First-principles data

1. otherwise H-saturated Si(110), reaction PH3(g) → PH2* + H* (dissociative adsorption) at two top atoms that face each other across a trough (bare Si and bare Si), 1.25 nm² cell: RPBE//r2SCAN+rVV10 (remark: not checked against measurements) reactant adsorption energy (negative if bound) -0.50 eV, reaction energy relative to the separated reactants -1.97 eV
2. amorphous SiO2 with 4.1 OH per nm², etch step (*O)3SiF + CF2(g) → (*O)2SiF-CF2-*O (CF2 inserting into the Si-O back bond), at a site with one Si that starts bonded to F at 1.58, O at 1.60, O at 1.61 and O at 1.63 Å, whose 1.60 Å bond breaks, 1.45 nm² cell: HSE06-D3(BJ)//r2SCAN+rVV10 with a CCSD(T) cluster correction (remark: not checked against measurements; one patch of a glass that a learned potential made; one site of one small amorphous model; the reference surface relaxed to a lower form; the surface is metastable, as it has a lower form) E<sub>ads</sub> of the reactant (negative if bound) -0.12 eV, reaction energy from separated reactants to product -0.11 eV
3. LiF(100), ligand transfer F* + CH3OH → OCH3* + HF, which hands OCH3 to a top Li atom (originally bonded to 5 F), 1.18 nm² cell: r2SCAN+rVV10 (remark: not checked against measurements) reactant adsorption energy before reaction (negative means binding) -0.44 eV, ΔE<sub>rxn</sub> (separated reactants → separated products) 1.02 eV, energy of reaction from the isolated reactants to the adsorbed products, without desorption 0.53 eV, product desorption energy 0.49 eV
4. a-Al<sub>2</sub>O<sub>3</sub> with 7.2 F/nm², ligand transfer F* + GaCl3 → Cl* + GaFCl2, which hands Cl to a top Al atom (originally bonded to 2 O and 2 F), 1.11 nm² cell: HSE06-D3(BJ)//r2SCAN+rVV10 (remark: not checked against measurements; one patch of a glass that a learned potential made; the surface is metastable, as it has a lower form) reactant adsorption energy before reaction (negative means binding) -1.59 eV, ΔE<sub>rxn</sub> (separated reactants → separated products) 0.55 eV, energy of reaction from the isolated reactants to the adsorbed products, without desorption -0.52 eV, product desorption energy 1.07 eV
5. Ge(111), with one H on each top Ge atom, etch step (*Ge)2Ge(OH)2 + HF(g) → (*Ge)GeF(OH)2 + *GeH (HF breaking the Ge-Ge back bond; once the site has reacted with 1 H2O), 1.25 nm² cell: r2SCAN+rVV10 (remark: not checked against measurements) E<sub>ads</sub> of the reactant (negative if bound) -0.62 eV, reaction energy from separated reactants to product -0.13 eV, energy of reaction from isolated reactants to product at the most favorable site sampled -0.18 eV
6. bare GaAs(110), reaction PH3(g) → PH2* + H* (dissociative adsorption; PH2 goes to the Ga atom and H to the Bi atom) at two bonded surface atoms (bare Ga and bare Bi), 1.35 nm² cell: rev-vdW-DF2//r2SCAN+rVV10 (remark: not checked against measurements) reactant adsorption energy (negative if bound) -0.63 eV, reaction energy relative to the separated reactants 0.19 eV
7. β-phase Si<sub>3</sub>N<sub>4</sub>(0001) at coverages of 6.0 NH<sub>2</sub> nm⁻² and 6.0 NH nm⁻², reaction N-H* + Nb(OEt)5 → N-Nb(OEt)4* + EtOH (first ligand exchange), 1.50 nm² cell: rev-vdW-DF2//r2SCAN+rVV10 (remark: not checked against measurements) E<sub>ads</sub> before reaction (negative = bound) -1.13 eV, ΔE<sub>rxn</sub> (separated reactants → separated products) -0.01 eV, reaction energy from separated reactants to separated products at the most favorable site found -0.10 eV, E(adsorbed products before desorption) − E(separated reactants) -0.47 eV, desorption energy of the gas-phase product 0.47 eV
8. fluorinated wurtzite ZnO(10-10), with 11.9 F per nm², ligand transfer F* + Sn(CH3)4 → CH3* + SnF(CH3)3, which hands CH3 to a top Zn atom (originally bonded to 4 F and 1 O), 1.34 nm² cell: r2SCAN+rVV10 (remark: not checked against measurements; the surface is metastable, as it has a lower form) reactant adsorption energy before reaction (negative means binding) -0.54 eV, ΔE<sub>rxn</sub> (separated reactants → separated products) 0.45 eV, energy of reaction from the isolated reactants to the adsorbed products, without desorption -0.56 eV, product desorption energy 1.01 eV, ΔE<sub>r</sub> between separated reactants and separated products, surface in its lowest-lying structure found 0.27 eV
9. hydroxylated bixbyite In2O3(111), with 3.4 bridging OH per nm², reaction O-InMe2* + N2O → O-InMe(OMe)* + N2 (oxidant's insertion; following O-H* + InMe3 → O-InMe2* + CH4; the grafted In is bonded to one O and one OH of the surface), 1.78 nm² cell: r2SCAN+rVV10 (remark: not checked against measurements) E<sub>ads</sub> before reaction (negative = bound) -0.42 eV, ΔE<sub>rxn</sub> (separated reactants → separated products) -2.58 eV, E(adsorbed products before desorption) − E(separated reactants) -2.74 eV, desorption energy of the gas-phase product 0.16 eV
10. monoclinic ZrO<sub>2</sub>(-111), hydroxylated with 2.3 nm⁻² terminal OH, 2.3 nm⁻² bridging OH and 2.3 nm⁻² H<sub>2</sub>O, reaction O-H* + Ti(NMe2)4 → O-Ti(NMe2)3* + HNMe2 (first ligand exchange), 1.33 nm² cell: ωB97M-V//r2SCAN+rVV10 (remark: not checked against measurements) reactant adsorption energy (negative if bound) -1.00 eV, ΔE<sub>rxn</sub> from the separated reactants to the separated products -1.34 eV, reaction energy at the most stable site found, from separated reactants to separated products -2.36 eV, energy of reaction from isolated reactants to adsorbed products, before any product desorbs -1.46 eV, desorption energy of the gaseous product 0.12 eV
11. bare AlN(10-10), reaction GaCl3(g) → GaCl2* + Cl* (dissociative adsorption; GaCl2 goes to the N atom and Cl to the Al atom) at two top atoms that face each other across a trough (bare Al and bare N), 1.23 nm² cell: ωB97M-V//r2SCAN+rVV10 (remark: not checked against measurements) reactant adsorption energy (negative if bound) -4.01 eV
12. H-covered Ge(001)-2×1, reaction SiH3CH3(g) + H* → SiH2CH3* + H2(g) (exchange with a surface group; the two bonds swap partners) at a surface Sn atom next to Ge, 2.56 nm² cell: ωB97M-V//r2SCAN+rVV10 (remark: not checked against measurements) reactant adsorption energy (negative if bound) -0.32 eV, ΔE<sub>rxn</sub> from the separated reactants to the separated products -0.35 eV, energy of reaction from isolated reactants to adsorbed products, before any product desorbs -0.37 eV, desorption energy of the gaseous product 0.02 eV